* diamond cubic Si (Fd-3m), Te on Si's site next to interstitial F, charge 0, spin 1/2, about C3v symmetry, nucleus: Te with 4 Si at 2.61 to 2.90 Å, part of the defect, 2.61 Å from the atom with the most spin: PBEsol on HSE06 geometries (remark: the cell is far too small for this state; sensitive to the k-mesh; the isotropic part lacks core polarization; in a test radical the isotropic part was over 25% off the all-electron value) ¹²⁵Te isotropic hyperfine coupling constant A_iso -1309 MHz, anisotropic ¹²⁵Te hyperfine constant b (A∥ = a + 2b) -25.9 MHz